Calculated properties

| compound | symmetry | system | method | remark | result |
|---|---|---|---|---|---|
| amorphous InZnO_x (In/Zn = 1/1) | - | In atom (bonded to 5 O; 3.10 Å from the defect) at interstitial H (charge +1; as a hydroxyl; nearest metals Zn at 2.5 Å, Zn at 2.5 Å, In at 2.8 Å, In at 2.9 Å and In at 3.1 Å) | r2SCAN meta-GGA | not checked against measurements; a learned potential made the glass; without the cell's charged background, about 0.2 eV higher per unit of positive charge; with the core hole its sign may differ | initial-state indium 1s core-electron binding energy minus its mean value in the film without defects 0.18 eV; initial-state In 1s core-level binding energy shift relative to the same atom in the defect-free structure 0.03 eV |
| copper dialuminide (CuAl2) | I4/mcm, tetragonal | glide on (121) with slip vector 1/2[1-11], interplanar spacing 1.17 Å at the slip plane | LDA on r2SCAN geometries | not checked against measurements | unstable SFE with both in-plane and out-of-plane relaxation 902 mJ/m² |
| gas-phase dissociation YCl3(SMe2)⁺ → YCl2(SMe2)⁺ + Cl | - | - | ωB97M-V//ωB97X-D3(BJ) | not checked against measurements | reaction energy for dissociation at 0 K 1.81 eV |
| amorphous In-Ga-Zn oxide (In:Ga:Zn = 3:1:2) | - | Zn atom (neighbours O at 1.97, 2.02, 2.12 and 2.17 Å; H at 1.71 Å; nearest metal Ga at 2.74 Å; 1.71 Å from the defect) at interstitial H (charge -1; as H on metal; nearest metals Zn at 1.7 Å, Ga at 1.8 Å, In at 2.6 Å, Ga at 3.2 Å and Zn at 3.2 Å) | r2SCAN ΔSCF | not checked against measurements; a learned potential made the glass; usually not the lowest form at this charge; without the cell's charged background, about 0.2 eV higher per unit of positive charge | Zn 2p core-level shift (CLS) from the mean Zn binding energy in the pristine film -0.36 eV |
| gaseous IrO4 | - | name: iridium tetroxide | r2SCAN-D4//ωB97X-D3(BJ) | not checked against measurements | first adiabatic ionization energy 9.87 eV; EA_v 2.77 eV; adiabatic electron affinity EA_ad 3.19 eV; negative-ion vertical detachment energy 3.27 eV |
| gas-phase reaction NiCp2 + HF → NiCpF + CpH | - | - | ωB97M-V//PBE0-D3(BJ) | not checked against measurements; unsure, as CCSD(T) disagrees; the barrier from the reactants' complex may be much higher | one-step activation enthalpy at 298 K relative to the separated reactants 65.5 kJ mol⁻¹; Gibbs free energy of activation at 298 K and 1 bar (one step, relative to separated reactants) 100 kJ mol⁻¹; Gibbs free energy of activation at 500 K and 1 bar (one step, relative to separated reactants) 125 kJ mol⁻¹; Gibbs free energy of activation at 700 K and 1 bar (one step, relative to separated reactants) 150 kJ mol⁻¹ |
| dissociation step *cyclo[CH(SiH3)CHCHCHCH] → *C5H5 + *SiH3 on TiSi2(021) (C49 phase, Si-terminated, axes a < c < b) | - | - | rev-vdW-DF2 | this method missed its lab check; the barrier may be too low, as DFT didn't follow the whole path | reaction barrier measured from the adsorbed reactant 1.08 eV; E_a,app (from the gas-phase reactant) -0.66 eV |
| cyclo[CH2CH2CH2CH2CH2CH2CHCH] adsorbed on Pt(111) | - | - | optB88-vdW//rev-vdW-DF2 | the same calculation in rev-vdW-DF2 missed its lab check on binding energies | harmonic free energy of adsorption at 10 Pa and 200 °C -0.43 eV; harmonic free energy of adsorption at 10 Pa and 300 °C -0.14 eV; harmonic free energy of adsorption at 10 Pa and 400 °C 0.14 eV |
| decomposition of surface-bound CCOH to surface-bound CCO and hydrogen adatom on Ru(10-15) | - | - | rev-vdW-DF2 | not checked against measurements | energy change of the surface reaction, each species adsorbed on its own -0.37 eV |
| In2O3:F (Ia-3, 4.17% of O sites, [F] = 1.9×10²¹ cm⁻³) | - | periodic array of neutral dopants, at the undoped r2SCAN lattice, site symmetry 1 | r2SCAN meta-GGA | not checked against measurements | average first-shell distance around fluorine 2.324 angstrom; smallest first-neighbour distance around fluorine 2.218 angstrom; maximum nearest-neighbour distance of F 2.443 angstrom; magnitude of the F off-centring from the lattice site 0.11 angstrom; mean bond distance between the atom to be replaced and its first neighbours in the perfect host crystal 2.188 angstrom |
| electron ionization of gaseous HfF2(OH)2 with neutral loss of HfF2(OH) to leave OH⁺ and 2 free electrons | - | - | CCSD(T)//ωB97X-D3(BJ) | not checked against measurements | thermodynamic threshold (T = 0 K) 18.69 eV |
| IGZO (InGaZnO4) | P2/m, monoclinic | gallium interstitial, Ga and Zn ordered in rows, charge +2, spin 1/2, about Cs symmetry, nucleus: Zn with 5 O at 1.93 to 2.14 Å, 4.81 Å from the atom with the most spin, mean of 2 alike | HSE06 hybrid DFT | this charge is never the stable one; the sign means little, as η is near 1 | zinc-67 nuclear quadrupole coupling constant (NQCC) 17.7 MHz; EFG asymmetry parameter η 0.98 |